compound  space group  theory  result
Hf1 Sc2 Zr6  C2/m, monoclinic  r2SCAN meta-GGA  ρ × λ (worst axis) 25.4 ×10⁻¹⁶ Ω m²
Gd2 Pb1 Pd2  P4/mbm, tetragonal  r2SCAN meta-GGA  calculated bandgap 0.0 eV